First-principles data

Compound, Case, Method, Remark, Area-normalised count of contacts from film oxygen to electrode tungsten [per nm²], Smallest interatomic separation between film-side O and electrode-side W [Å], Average O(film)–W(electrode) contact distance [Å], Area-normalised count of contacts from film zirconium to electrode tungsten [per nm²], Smallest interatomic separation between film-side Zr and electrode-side W [Å], Average Zr(film)–W(electrode) contact distance [Å]
ferroelectric Pca2_1 Hf0.5Zr0.5O2(001) film sandwiched between W(110) electrodes under short-circuit conditions, "8 cation planes thick, ordered alloy, bcc W strained to fit the film, abrupt single-domain model, polarization counted from cubic fluorite, with Mo in place of the metal of the electrode's first plane at its top interface, polarized toward the top interface, at the interface that the polarization points away from", r²SCAN+rVV10, not checked against measurements, 18.9, 2.06, 2.18, 13.9, 2.94, 3.41
ferroelectric Pca2_1 ZrO2(001) film sandwiched between W(110) electrodes under short-circuit conditions, "8 cation planes thick, bcc W strained to fit the film, abrupt single-domain model, polarization counted from cubic fluorite, with 1 O added for each outermost cation at its top interface, polarized toward the top interface, at the interface that the polarization points toward", r²SCAN+rVV10, not checked against measurements, 28.8, 2.03, 2.16, 30.0, 2.98, 3.45